Computed values

V<sub>6</sub>MoRh intermetallic (Cmmm, no. 65) was studied in HISS, where its volume equals 13 A^3/atom. the barium bismuth oxide BaBi<sub>2</sub>O<sub>4</sub> (C2/m, no. 12) ((100) in-plane biaxial strain of -1.2%) was studied in rVV10, where its volume equals 19 A^3/atom. Within PET-OMat-S (machine-learned potential), Sc2TiSe4 (Cmmm) is found to have a volume of 22 A^3/atom. VRuPtAu intermetallic (Pmmm, no. 47) ((100) in-plane biaxial strain of -3%) was studied in r²SCAN (remark: doubtful), where its volume equals 15 A^3/atom.